First-principles data

rev-vdW-DF2 predicts that the elementary step CH2CHCC* → CHCHCC* + H* at the Al/Ir-terminated (110) surface of IrAl (remark: not checked against measurements) has a reaction energy (each species adsorbed separately) of -0.33 eV. r2SCAN+rVV10//rev-vdW-DF2 gives the reaction Ru(EtCp)* → Ru(cyclo[C(CH2CH2)CHCHCHCH])* + H* on Ru(10-11) (remark: this method puts whole depositions too far uphill) a reaction energy (each species adsorbed separately) of -0.35 eV. rev-vdW-DF2 gives the reaction Al(N(CH3)2)(Me-amd)* → Al(Me-amd)* + N(CH3)2* on Al/Ni-terminated NiAl(110) (Me-amd: N,N'-dimethylacetamidinate) (remark: this method puts whole depositions too far uphill) a reaction energy (each species adsorbed separately) of 0.89 eV. r2SCAN+rVV10//rev-vdW-DF2 predicts that the reaction SiF2CH3* → CH3* + SiF2* on Si-terminated NbSi2(10-12) (remark: not checked against measurements) has a reaction energy (each species adsorbed separately) of 0.01 eV. r2SCAN+rVV10 gives the reaction Ru(tmm)(CO)3 → Ru(tmm)(CO)2* + CO (Ru(tmm)(CO)3 = tricarbonyl(trimethylenemethane)ruthenium) at a full inhibitor layer of acetic acid (bound by AcOH + OH* → C2H3O2* + H2O; 4.1 per nm²), less one molecule per cell, on amorphous MoO3 with 4.1 OH per nm² (a model of molybdenum's native oxide) (1.46 nm² cell) (remark: not checked against measurements; a structure isn't fully relaxed; one patch of a glass that a learned potential made; the reference layer relaxed to a lower form; the separated products may be too high) a reaction energy (from the separated reactants to the separated products) of 0.75 eV. r2SCAN+rVV10//rev-vdW-DF2 gives the reaction SiH3CH3* → SiH2CH3* + H* on Co/Si-terminated CoSi(100) (remark: not checked against measurements; the slab's lower magnetic state isn't used) a reaction energy (each species adsorbed separately) of -0.32 eV. RPBE//rev-vdW-DF2 predicts that the SiCl3CH2CHCH2* fragmentation step giving CH2CHCH2* + SiCl3* on a CoSi2(110) slab with an Co/Si mixed termination (remark: not checked against measurements) has a reaction energy (each species adsorbed separately) of -0.23 eV. r2SCAN+rVV10//rev-vdW-DF2 gives the cleavage of adsorbed TiNBr3 into adsorbed TiBr3 and one N adatom on the (N,Ti)-terminated (100) face of TiN (remark: this method puts whole depositions too far uphill) a reaction energy (each species adsorbed separately) of 2.64 eV. r2SCAN+rVV10 predicts that the reaction MoOCl4 → MoCl4* + O* at a full inhibitor layer of 3-hexyne (bound by hexyne → C6H9* + ½ H2; 3.3 per nm²) on pristine Mo(110) (1.54 nm² of surface per supercell) (remark: not checked against measurements) has a reaction energy (from the separated reactants to the adsorbed products) of -2.66 eV. optB88-vdW//rev-vdW-DF2 gives the elementary step AlH(CH3)2Cl* → Al(CH3)2Cl* + H* at the Al/Sc-terminated (111) surface of Al3Sc (remark: this method puts whole depositions too far uphill) a reaction energy (each species adsorbed separately) of -0.20 eV. rev-vdW-DF2//r2SCAN+rVV10 gives the reaction MoO2Cl2 → MoO2Cl* + Cl* (dissociative adsorption) on pristine Rh(111) surface (slab model with a 0.99 nm² lateral cell) (remark: not checked against measurements; its electronic state is in doubt; r2SCAN+rVV10's magnetism here may be an artefact) a reaction energy (from the separated reactants to the product) of -2.54 eV and a reaction energy (from the separated reactants to the product, at the best site found) of -2.66 eV. r2SCAN+rVV10 predicts that the reaction [C6H6N]* + Ru(tmm)(CO)3 → [C6H6N]Ru(tmm)(CO)2* + CO (Ru(tmm)(CO)3 = tricarbonyl(trimethylenemethane)ruthenium) at a full inhibitor layer of aniline (bound by aniline + OH* → C6H6N* + H2O; 3.8 per nm²), less one molecule per cell, on disordered RuO2 layer on Ru(0001), with 3.8 OH per nm² (a model of ruthenium's native oxide) (1.57 nm² cell) (remark: not checked against measurements; a spectator ligand has slipped on or left its metal; one patch of a glass that a learned potential made) has a reaction energy (from the separated reactants to the separated products) of 1.36 eV.